## cobalt monoboride (space group Pnma, #62), S in dilute solid solution
r2SCAN results
remark: it replaces B
ΔH_sol at saturation: 3.55 eV
volume change: 6.7 Å³ per solute atom

## PtGeF6 (space group C2/m, #12)
r²SCAN+rVV10 results
layer exfoliation energy: 16.9 meV Å⁻²
E_exf: 51 meV/atom
IE (monolayer): 7.86 eV
electron affinity EEA of the free-standing monolayer: 5.66 eV

## Na2Ga2GeO6 (space group C2/m, #12), point defect N_{O}, site 4i at 0.25 0 0.31
r²SCAN with HSE06 band edges results
unpaired electron number in the q = +1 state: 2
unpaired electron number in the q = 0 state: 1
unpaired electron number in the q = -1 state: 0.00

## AgHg2AlTe4 (space group I-42m, #121), point defect V_{Te}, in the growth that favours it most
r²SCAN+rVV10 with HSE06 band edges results
E_f(q = +2, EF = E_VBM): 1.02 eV
E_f(q = 0, EF = E_VBM): 1.39 eV

## Sc2CoSi2 (space group C2/m, #12), (20-1)-oriented surface, Sc termination above ScSi
r2SCAN results
out-of-plane displacement of outer scandium atoms (positive away from the slab centre): -0.16 Å

## Y6WO12 (space group R-3), (0001) surface, ending in 3 O over 3 O and 3 Y, from the bulk band edges
r2SCAN results
ionisation energy: 6.33 eV

## Na2Ca3Si6O16 (space group P-1), interstitial H
r²SCAN with HSE06 band edges results
(+1/-1) level relative to the valence band maximum: 3.79 eV
(+1/-1) level's depth below the conduction band minimum: 2.29 eV

## Pu(IO3)4 (space group P42/n), (110) surface, ending in O over I2O2, from the bulk band edges
HSE06 results
ionisation energy: 8.97 eV